DFT results

r2SCAN meta-GGA run on a-InGaZnO4 at a low density of 4.75 g/cm³, O atom (bonded to 2 In and 1 Ga at 1.83 to 2.13 Å), pristine structure from quench run 1 (remark: such values missed their lab check; a learned potential made the glass) finished: quadrupole coupling C_Q of ¹⁷O = 5.93 MHz, field-gradient asymmetry η = 0.07